Q: What does HSE06 hybrid DFT give for the Rh-Pt compound RhPt3 (Pm-3m)?
A: The average volume per atom is 14.7 Å³/atom.

Q: What does HSE06 hybrid DFT give for stannite Cu2CdSiTe4 (I-42m) (-2% uniaxial strain along [100])?
A: The average volume per atom is 28.1 Å³/atom.

Q: What does optPBE-vdW give for the Hf-Ti-Mn compound Hf2Ti3Mn (R-3m)?
A: The average volume per atom is 17.5 Å³/atom.

Q: What does PET-OMat-S (machine-learned potential) give for HfCoGe2 (P4/nmm) (+4.5% biaxial strain in the (110) plane)?
A: The strain energy E_s is 49.41 meV per atom and the ⟨σ_∥⟩ (tension positive) is 10.19 GPa.

Q: What does HSE12s+SOC give for the Ca-Zr-Pt compound CaZr2Pt3 (P4/mmm)?
A: The calculated energy gap is 0.00 eV.

Task: estimate the DFT (PBEsol) result for Ta2W2Nb (C2/m).
Answer: average volume per atom 16.7 Å³/atom

As measured, KTa0.50Nb0.50O3 (alloy) has a static permittivity of 290 (at 12.5 GHz, 350 nm film on R-plane sapphire, resonant cavity).
Task: estimate the DFT (PBEsol) result for potassium tantalum niobium oxide (K2TaNbO6) (Imm2) (+2% (010) biaxial strain).
Answer: static relative permittivity 37.6

Task: estimate the DFT (PBEsol) result for the Ca-Au-Ni compound Ca2AuNi2 (Immm).
Answer: average volume per atom 18.8 Å³/atom

Task: estimate the HSE06 hybrid DFT result for nickel bismuth selenide (NiBiSe) (Pmn2_1).
Answer: density of states N(E) averaged over approximately E_F ± 0.4 eV 0.417 states/eV per atom, isotropic shear modulus μ (Hill approximation) 39.83 GPa, VRH Young's modulus 104.3 GPa, Poisson's ratio (Hill) 0.309, aggregate compressional wave velocity V_P 3.916 km s⁻¹ and aggregate shear-wave velocity V_S 2.059 km s⁻¹

Task: estimate the DFT-LDA result for zinc indium tin nitride (ZnIn2SnN4) (Pmm2).
Answer: calculated energy gap 0.00 eV

Task: estimate the sX-LDA result for NiAs-type baria (P6_3/mmc).
Answer: average volume per atom 19.1 Å³/atom

Task: estimate the rVV10 result for Ga6Se5S (P3m1) (under uniaxial strain of +2.4% in the [1-100] direction).
Answer: average volume per atom 25.4 Å³/atom